Calculated properties

K5AuO2Te in P4/mmm by PBEsol → V/N 29.1 Å³ per atom
ordered Zr5Zn0.5Cd0.5Pb3 in P-31m by PBEsol → ΔEf -0.40 eV per atom
ordered MnAl1.5Ga1.5 in C222 by optB86b-vdW → magnetic moment per atom 0.49 Bohr magnetons per atom
V3W3Ge2 in R32 by PET-OMat-S (machine-learned potential) → V/N 14.5 Å³ per atom
RuRh2 in P-3m1, neutral interstitial H, 27-site supercell by r²SCAN → near-Fermi-level density of states (DOS, window half-width ≈ 0.4 eV) 1.039 states/eV per atom
YCoSb2 in P4/nmm by r²SCAN → cell length a 4.334 Å, c lattice constant 9.476 Å, density ρ 7.301 g/cm3, mean NN distance 2.810 Å, separation of the closest pair of atoms 2.530 Å
CoNi3GeSi3 in R3, Ge-site Sn, 1 of 4 replaced by HSE06 → near-Fermi-level density of states (DOS, window half-width ≈ 0.4 eV) 0.221 states/eV per atom
Ru3Sn7 in Im-3m, Sn-site Fe (7-fold site), 1 of 28 replaced by r²SCAN → energy of substitution 1.40 eV